With r2SCAN, we obtain for YMnC$_2$ (P6$_3$/mmc, #194) an absorption of a small sphere in water (400 to 700 nm) of 14 μm²/μm³ and an absorption of a small sphere in water (700 to 1350 nm) of 11 μm²/μm³.
With r2SCAN+U+rVV10, we obtain for RbAgMn$_2$Br$_8$ (P$\bar{3}$, #147) a field gradient Vzz (Mn) of -0.39 ×10²¹ V/m², a field gradient's asymmetry (Mn) of 0.00, a quadrupole coupling size (Mn) of 3.11 MHz and a highest NQR line (Mn) of 0.934 MHz.
With r2SCAN, we obtain for Sr$_3$Ta$_2$O$_8$ (R$\bar{3}$m, #166) a mean Bader charge (Sr) of 1.66 e, a mean Bader charge (Ta) of 2.76 e and a mean Bader charge (O) of -1.32 e.
Calculations on La$_5$Ni$_2$Bi (I4/mcm, #140) with r2SCAN yield a volume of 29.0 Å³ per atom.